Simulation summary

WC predicts that Bi substituting for Sn in SnTe3 (P4/mmm) (1 in 8) (remark: doubtful: it includes the strain energy of another functional's geometry) has a substitutional energy of 0.36 eV.
GGA-PBEsol predicts that indium on the magnesium site (13-fold site) in Mg$_{6}$PtGa$_{2}$ (P31m) (1 in 36) has a substitutional energy of 0.14 eV.
GGA-PBEsol predicts that bismuth on the tellurium site in Cu$_{2}$NiZnTe$_{4}$ (I$\bar{4}$2m) (1 in 16) has a substitutional energy of 0.96 eV.
r²SCAN gives aluminum on the germanium site (site 2 of 5) in Sn$_{6}$Ge$_{5}$Si (P3m1) (1 in 15) a substitutional energy of -0.44 eV.
SCAN+rVV10 predicts that As substituting for Zn in ZnO (F-43m) (1 in 16) (remark: doubtful: it includes the strain energy of another functional's geometry) has a substitutional energy of 3.57 eV.
GGA-PBEsol predicts that Bi substituting for In in rock-salt InN (Fm-3m) (1 in 16) has a substitutional energy of 1.33 eV.
GGA-PBEsol predicts that zinc on the gold site (4-fold site) in Sr$_{2}$Au$_{3}$Al$_{4}$Sb (P$\bar{4}$m2) (1 in 12) has a substitutional energy of 0.80 eV.
GGA-PBEsol gives iodine on the selenium site in MgIn$_{2}$Se$_{4}$ (I$\bar{4}$) (1 in 20) a substitutional energy of 0.91 eV.